DFT results

TiNiPd2 (space group F222) was studied in r²SCAN, where its mass density equals 9.639 g/cm³, its avg. NN distance r<sub>NN</sub> equals 2.668 angstrom, its average nearest-neighbor distance around Pd (CN = 12) equals 2.690 angstrom and its average nearest-neighbor distance around Ni (CN = 12) equals 2.690 angstrom. InRu<sub>3</sub>V<sub>2</sub> (space group #123) was studied in r²SCAN, where its mass density equals 9.947 g/cm³, its avg. NN distance r<sub>NN</sub> equals 2.590 angstrom, its length of lattice vector a equals 3.005 angstrom, its c lattice constant equals 9.614 angstrom and its average of the 14 shortest interatomic distances from the In site equals 2.972 angstrom. Within PBEsol, Sr3InO (space group Pm-3m) is found to have a mass density of 4.800 g/cm³, an avg. NN distance r<sub>NN</sub> of 2.786 angstrom, a length of lattice vector a of 5.145 angstrom and an average of the 2 shortest interatomic distances from the Sr site of 2.572 angstrom. Within r²SCAN, AlInNSb (space group #160) is found to have a mass density of 5.792 g/cm³, an avg. NN distance r<sub>NN</sub> of 2.328 angstrom, a length of lattice vector a of 3.266 angstrom, a c lattice constant of 51.68 angstrom and an average of the 4 shortest interatomic distances from the N site of 2.071 angstrom. Within r²SCAN, MgGeP<sub>2</sub> (space group #115) is found to have a mass density of 3.004 g/cm³, an avg. NN distance r<sub>NN</sub> of 2.396 angstrom, a length of lattice vector a of 3.849 angstrom, a c lattice constant of 5.928 angstrom and an average of the 4 shortest interatomic distances from the Mg site of 2.500 angstrom. In the lab, MgGeP2 (sphalerite, F-43m) shows a density of 2.92 g/cm³ (298 K, X-ray). Within r²SCAN, GaInSc<sub>3</sub>N<sub>5</sub> (space group #160) is found to have a mass density of 5.762 g/cm³, an avg. NN distance r<sub>NN</sub> of 2.225 angstrom, a length of lattice vector a of 3.186 angstrom, a c lattice constant of 38.30 angstrom and an average of the 6 shortest interatomic distances from the Ga site of 2.183 angstrom. Within r²SCAN, Ir3Zn (space group Pmmm) is found to have a mass density of 19.00 g/cm³, an avg. NN distance r<sub>NN</sub> of 2.700 angstrom, a length of lattice vector a of 2.736 angstrom, a unit cell dimension b of 3.789 angstrom, a c lattice constant of 5.412 angstrom and an average of the 12 shortest interatomic distances from the Ir site of 2.707 angstrom. Within r²SCAN, stannite-type HgCu<sub>2</sub>SiTe<sub>4</sub> is found to have a mass density of 6.418 g/cm³, an avg. NN distance r<sub>NN</sub> of 2.596 angstrom, a length of lattice vector a of 6.151 angstrom, a c lattice constant of 11.84 angstrom and an average of the 4 shortest interatomic distances from the Si site of 2.556 angstrom. In the lab, HgCu2SiTe4 (I-42m) shows a density of 6.551 g/cm³ (stannite, 300 K, X-ray) and a = 6.095 Å (tetragonal). Within r²SCAN, Zr<sub>2</sub>HfGeO<sub>8</sub> (space group #35) is found to have a mass density of 6.548 g/cm³, an avg. NN distance r<sub>NN</sub> of 1.985 angstrom, a length of lattice vector a of 6.700 angstrom, a unit cell dimension b of 6.715 angstrom, a c lattice constant of 6.330 angstrom and an average of the 6 shortest interatomic distances from the Zr site of 2.101 angstrom. AlAgS<sub>2</sub> (space group #160) was studied in r²SCAN, where its mass density equals 4.476 g/cm³, its avg. NN distance r<sub>NN</sub> equals 2.409 angstrom, its length of lattice vector a equals 3.518 angstrom, its c lattice constant equals 20.67 angstrom and its shortest Ag–X distance (X any atom) equals 2.413 angstrom. In the lab, AlAgS2 (chalcopyrite, I-42d) shows a density of 3.94 g/cm³. Within r²SCAN, Y2PtCu (space group P4/mmm) is found to have a mass density of 8.665 g/cm³, an avg. NN distance r<sub>NN</sub> of 3.006 angstrom, a length of lattice vector a of 4.894 angstrom, a c lattice constant of 3.492 angstrom and an average of the 8 shortest interatomic distances from the Pt site of 3.006 angstrom. Within PBEsol, ZnCd2SeTe2 (space group P3m1) is found to have a mass density of 5.732 g/cm³, an avg. NN distance r<sub>NN</sub> of 2.665 angstrom, a length of lattice vector a of 4.389 angstrom, a c lattice constant of 10.84 angstrom and an average of the 4 shortest interatomic distances from the Zn site of 2.610 angstrom. Lu<sub>3</sub>H<sub>3</sub>I<sub>2</sub>ClBr<sub>3</sub> (space group #8) was studied in r2SCAN+D3(BJ), where its mass density equals 6.527 g/cm³, its avg. NN distance r<sub>NN</sub> equals 2.528 angstrom, its length of lattice vector a equals 6.506 angstrom, its unit cell dimension b equals 11.27 angstrom, its c lattice constant equals 7.642 angstrom and its lattice parameter β (conventional cell) equals 106.2 deg. GaCu<sub>3</sub>Ti<sub>2</sub> (space group #123) was studied in r²SCAN, where its mass density equals 7.082 g/cm³, its avg. NN distance r<sub>NN</sub> equals 2.608 angstrom, its length of lattice vector a equals 3.025 angstrom, its c lattice constant equals 9.123 angstrom and its average of the 8 shortest interatomic distances from the Cu site equals 2.625 angstrom. Within PBEsol, Li<sub>2</sub>Rb<sub>2</sub>SSe (space group #99) is found to have a mass density of 3.379 g/cm³, an avg. NN distance r<sub>NN</sub> of 2.823 angstrom, a length of lattice vector a of 4.458 angstrom, a c lattice constant of 7.317 angstrom and an average distance from the Rb site to the atoms in its nearest-neighbour shell of 3.485 angstrom. Within r²SCAN, TaWN (space group P31m) is found to have a mass density of 16.40 g/cm³, an avg. NN distance r<sub>NN</sub> of 2.087 angstrom, a length of lattice vector a of 5.202 angstrom, a c lattice constant of 4.909 angstrom and an average of the 3 shortest interatomic distances from the W site of 2.093 angstrom. Within r²SCAN, Cu2In4SbPSe4 (space group C222) is found to have a mass density of 5.522 g/cm³, an avg. NN distance r<sub>NN</sub> of 2.520 angstrom, a length of lattice vector a of 6.019 angstrom, a unit cell dimension b of 17.52 angstrom, a c lattice constant of 6.015 angstrom and an average of the 4 shortest interatomic distances from the Se site of 2.548 angstrom. Within r²SCAN, NbC (space group Amm2) is found to have a mass density of 7.509 g/cm³, an avg. NN distance r<sub>NN</sub> of 2.273 angstrom and an average nearest-neighbor distance around C (CN = 6) of 2.273 angstrom. In experiments on NbC (face-centred cubic, Fm-3m), the density is 7.82 g/cm³. Within r²SCAN, Ti6Si2C (space group P4/mmm) is found to have a mass density of 4.477 g/cm³, an avg. NN distance r<sub>NN</sub> of 2.372 angstrom, a length of lattice vector a of 4.122 angstrom, a c lattice constant of 7.758 angstrom and an average of the 12 shortest interatomic distances from the Si site of 2.859 angstrom. BeZn2OTe2 (space group P63mc) was studied in r²SCAN, where its mass density equals 5.418 g/cm³, its avg. NN distance r<sub>NN</sub> equals 2.161 angstrom, its length of lattice vector a equals 3.978 angstrom, its c lattice constant equals 18.38 angstrom and its average distance from the O site to the atoms in its nearest-neighbour shell equals 1.524 angstrom. Within PBEsol, rock-salt CaSe is found to have a mass density of 3.897 g/cm³, an avg. NN distance r<sub>NN</sub> of 2.938 angstrom, a length of lattice vector a of 5.876 angstrom and an average of the 6 shortest interatomic distances from the Ca site of 2.938 angstrom. In experiments on CaSe (Fm-3m), the density is 3.806 g/cm³ and a = 5.91 Å (host lattice for dilute Eu2+ doping). Within r²SCAN, Cu3AgGe2S4Te2 (space group P1) is found to have a mass density of 5.237 g/cm³, an avg. NN distance r<sub>NN</sub> of 2.338 angstrom, a length of lattice vector a of 6.737 angstrom, a unit cell dimension b of 6.783 angstrom, a c lattice constant of 6.922 angstrom and an average nearest-neighbor distance around Ag (CN = 4) of 2.596 angstrom. VTa<sub>4</sub>C<sub>2</sub>N<sub>3</sub> (space group #156) was studied in r²SCAN, where its mass density equals 13.14 g/cm³, its avg. NN distance r<sub>NN</sub> equals 2.195 angstrom, its length of lattice vector a equals 2.949 angstrom, its c lattice constant equals 14.11 angstrom and its average of the 6 shortest interatomic distances from the V site equals 2.151 angstrom. Within r²SCAN, Sn<sub>2</sub>GaPtBa (space group #44) is found to have a mass density of 8.326 g/cm³, an avg. NN distance r<sub>NN</sub> of 2.795 angstrom, a length of lattice vector a of 4.688 angstrom, a unit cell dimension b of 4.874 angstrom, a c lattice constant of 11.16 angstrom and an average of the 2 shortest interatomic distances from the Ga site of 2.557 angstrom. Within PBEsol, InPd<sub>2</sub>Au<sub>3</sub> (space group #187) is found to have a mass density of 15.17 g/cm³, an avg. NN distance r<sub>NN</sub> of 2.784 angstrom, a length of lattice vector a of 2.940 angstrom, a c lattice constant of 13.43 angstrom and an average of the 12 shortest interatomic distances from the Pd site of 2.857 angstrom. C<sub>5</sub>Ge<sub>3</sub>Si<sub>2</sub> (space group #160) was studied in r²SCAN, where its mass density equals 4.816 g/cm³, its avg. NN distance r<sub>NN</sub> equals 1.918 angstrom, its length of lattice vector a equals 2.749 angstrom, its c lattice constant equals 52.83 angstrom and its average of the 4 shortest interatomic distances from the C site equals 1.711 angstrom. In<sub>4</sub>O<sub>5</sub>Te (space group #12) was studied in r²SCAN, where its mass density equals 6.412 g/cm³, its avg. NN distance r<sub>NN</sub> equals 2.148 angstrom, its length of lattice vector a equals 13.26 angstrom, its unit cell dimension b equals 3.539 angstrom, its c lattice constant equals 7.978 angstrom and its lattice parameter β (conventional cell) equals 112.6 deg. InAl<sub>3</sub>Ba<sub>2</sub>Se<sub>4</sub>Te<sub>4</sub> (space group #6) was studied in r²SCAN, where its mass density equals 4.557 g/cm³, its avg. NN distance r<sub>NN</sub> equals 2.644 angstrom, its length of lattice vector a equals 6.655 angstrom, its unit cell dimension b equals 11.96 angstrom, its c lattice constant equals 6.792 angstrom and its lattice parameter β (conventional cell) equals 119.0 deg. Ga<sub>2</sub>Sr<sub>3</sub>As<sub>4</sub> (space group #12) was studied in PBEsol, where its mass density equals 5.043 g/cm³, its avg. NN distance r<sub>NN</sub> equals 2.651 angstrom, its length of lattice vector a equals 13.89 angstrom, its unit cell dimension b equals 4.181 angstrom, its c lattice constant equals 9.659 angstrom and its lattice parameter β (conventional cell) equals 124.5 deg. As measured, Ga2Sr3As4 (C2/c) has a density of 4.847 g/cm³ (single crystal, 200 K, calculated from X-ray cell). LiO<sub>2</sub>Cl (space group #63) was studied in r²SCAN, where its mass density equals 2.196 g/cm³, its avg. NN distance r<sub>NN</sub> equals 1.676 angstrom, its length of lattice vector a equals 5.182 angstrom, its unit cell dimension b equals 7.151 angstrom, its c lattice constant equals 6.072 angstrom and its average of the 8 shortest interatomic distances from the Li site equals 2.536 angstrom. Ru<sub>4</sub>V<sub>7</sub>Nb (space group #8) was studied in PBEsol, where its mass density equals 8.822 g/cm³, its avg. NN distance r<sub>NN</sub> equals 2.556 angstrom, its length of lattice vector a equals 8.429 angstrom, its unit cell dimension b equals 8.434 angstrom, its c lattice constant equals 4.986 angstrom and its lattice parameter β (conventional cell) equals 114.9 deg. Within r²SCAN, AlIn<sub>3</sub>Mg<sub>2</sub>O<sub>8</sub> (space group #166) is found to have a mass density of 5.434 g/cm³, an avg. NN distance r<sub>NN</sub> of 2.007 angstrom, a length of lattice vector a of 6.216 angstrom, a c lattice constant of 15.01 angstrom and an average of the 4 shortest interatomic distances from the Mg site of 2.026 angstrom.